Within r²SCAN ΔSCF on r²SCAN+rVV10 geometries, a surface Ni atom (bonded to 4 Si, and to C and Pt of the adsorbate; 0.3 Å above the adsorbate-free surface's top heavy atom) beside reacted Pt(MeCp)Me3 (split into C2H6Pt (on Ni and Si), C6H7 (on Ni and Si) and CH3 (on Si)) on bare NiSi(010), in the setting Pnma, whose b is the shortest axis (coverage 0.89 per nm²) (remark: its lab check passed, but had no case like this; the thin slab distorts; the surface is metastable, as it has a lower form; its calibration, in a metal, may not carry over; other products may be lower) is found to have an EB(Ni 2p3/2) (EF = 0, calibrated to one experimental line) of 852.87 eV.

Within PBEsol ΔSCF on r²SCAN+rVV10 geometries, a surface Ni atom (bonded to 6 Al and 3 Ni, and to W of the adsorbate; 0.2 Å below the adsorbate-free surface's top heavy atom) beside intact adsorbed WCl6 on pristine NiAl(110) (areal coverage of 1.08 per square nanometer) (remark: its lab check passed, but had no case like this; partly dissociated, with a bond stretched by over 18%; may be in another magnetic state; at best metastable, as a reacted form is lower) is found to have an EB(Ni 2p3/2) (EF = 0, calibrated to one experimental line) of 852.92 eV and a Ni 2p3/2 binding energy shift relative to the substrate peak of 0.05 eV.

Within PBEsol ΔSCF on r²SCAN+rVV10 geometries, a surface Ni atom (bonded to 9 Ni, and to O of the adsorbate; level with the adsorbate-free surface's top heavy atom; one of 3 alike) beside reacted MoO2Cl2 (split into ClMoO2 (on Ni) and Cl (on Ni)) on pristine nickel (111) substrate (areal coverage of 1.20 per square nanometer) (remark: its lab check passed, but had no case like this; its calibration, in a metal, may not carry over; other products may be lower; about the mean of a spin-split line) is found to have an EB(Ni 2p3/2) (EF = 0, calibrated to one experimental line) of 851.93 eV.